DFT results

formula & system & functional & remark & Arrhenius activation energy referenced to the adsorbed state at 250 °C [eV] & base-10 logarithm of the unimolecular rate constant from the adsorbed state in s⁻¹ at 250 °C & log10(k_rev/s⁻¹) at 250 °C & log10 of the fraction of impinging molecules that react at 250 °C \\
\hline
amorphous SiO2 with 4.1 OH per nm², carrying the product of O-H* + Mo(C6H6)2 → O-Mo(C6H6)(C6H6·H)* & reaction Mo(C6H6)(C6H6·H)* + H2 → MoH(C6H6)(C6H6·H)* + H* (with that H on an atom that held the fragment, and then MoC12H14 leaves to the gas), 1.45 nm² supercell, gas pressure 10 Pa & transition-state theory on HSE06-D3(BJ)//r2SCAN+rVV10 & not checked against measurements; a lower path may exist; one patch of a glass that a learned potential made; the precursor's own reaction is doubtful; the slab has a lower form; with estimated vibrations & 0.66 & 5.4 & 5.6 & -8.0 \\